Compound  System  Theory  Remark  Mean length of the stretching bonds [Å]
(101)-oriented alpha-cristobalite SiO₂ with 4.9 Q3 Si-OH surface sites per nm²  band of the O-H stretch of hydrogen-bonded OH bonded to Si (the lower in wavenumber of 2 such; one mode per cell) at the reacting site after the step O-SiMe3* + SiH2(NEt2)2 → O-SiH2(NEt2)* + SiMe3(NEt2) (earlier: SiMe3(NMe2) binds at O-H and loses NMe2 as HNMe2), 1.6 nm² cell  PBEsol  the product may have lower forms  1.041